Simulation summary

Compound & System & Theory & Remark & H trapping energy relative to the H interstitial 5.7 Å into GaN (positive = bound), E_F at the gap center of GaN [eV] \\
\hline
V_N–H pair near the SiO2/GaN(1-100) heterointerface & 0.5 Å into the GaN from interface 1 & DFT-r2SCAN & one site in one model; includes a wider rearrangement of the stack; its depth differs with its charge; not checked against measurements & 1.53 \\